First-principles data

Within DFT (r2SCAN), S-for-Si substitution at the TiSi2(111)/Si(001) interface, TiSi2 in the C54 phase (1.12×10¹⁴ atoms/cm²) (remark: a lone dopant may differ; an idealized interface; this method failed its lab check) is found to have an electron barrier of 0.35 eV and a hole barrier of 0.43 eV.